{"compound": "amorphous Zr0.89Ti0.11O2", "method": "r²SCAN+rVV10", "remark": "a learned potential made the glass; this method failed its lab check; its conductivities tend to be low", "Allen-Feldman thermal conductivity at 300 K [W/(m K)]": 1.07, "thermal diffusivity at 300 K [mm²/s]": 0.418}
{"compound": "amorphous Si0.57C0.08H0.35 (density 2.213 g/cm³)", "method": "r²SCAN+rVV10", "remark": "a learned potential made the glass; the alloy has partly unmixed; this method failed its lab check; its conductivities tend to be low", "Allen-Feldman thermal conductivity at 300 K [W/(m K)]": 0.592, "thermal diffusivity at 300 K [mm²/s]": 0.310}
{"compound": "amorphous Si0.79Al0.21O1.11N0.52", "method": "r²SCAN+rVV10", "remark": "a learned potential made the glass; this method failed its lab check; its conductivities tend to be low", "Allen-Feldman thermal conductivity at 300 K [W/(m K)]": 1.09, "thermal diffusivity at 300 K [mm²/s]": 0.552}
{"compound": "amorphous Sc2O3-doped HfO2 (9.9 mol% Sc2O3)", "method": "r²SCAN+rVV10", "remark": "a learned potential made the glass; this method failed its lab check; its conductivities tend to be low", "Allen-Feldman thermal conductivity at 300 K [W/(m K)]": 0.840, "thermal diffusivity at 300 K [mm²/s]": 0.334}
{"compound": "amorphous B0.6C0.07H0.33 (density 1.481 g/cm³)", "method": "r²SCAN+rVV10", "remark": "a learned potential made the glass; the alloy has partly unmixed; this method failed its lab check; its conductivities tend to be low", "Allen-Feldman thermal conductivity at 300 K [W/(m K)]": 0.589, "thermal diffusivity at 300 K [mm²/s]": 0.294}
{"compound": "amorphous Si70Na30 oxide", "method": "r²SCAN+rVV10", "remark": "a learned potential made the glass; this method failed its lab check; its conductivities tend to be low", "Allen-Feldman thermal conductivity at 300 K [W/(m K)]": 0.823, "thermal diffusivity at 300 K [mm²/s]": 0.447}
{"compound": "amorphous Ta2O5-SiO2-ZrO2 (34.2 mol% SiO2 and 28.8 mol% ZrO2, balance Ta2O5)", "method": "r²SCAN+rVV10", "remark": "a learned potential made the glass; this method failed its lab check; its conductivities tend to be low", "Allen-Feldman thermal conductivity at 300 K [W/(m K)]": 0.672, "thermal diffusivity at 300 K [mm²/s]": 0.317}
{"compound": "amorphous Te38Si29Se19In14", "method": "r²SCAN+rVV10", "remark": "a learned potential made the glass; this method failed its lab check; its conductivities tend to be low", "Allen-Feldman thermal conductivity at 300 K [W/(m K)]": 0.131, "thermal diffusivity at 300 K [mm²/s]": 0.112}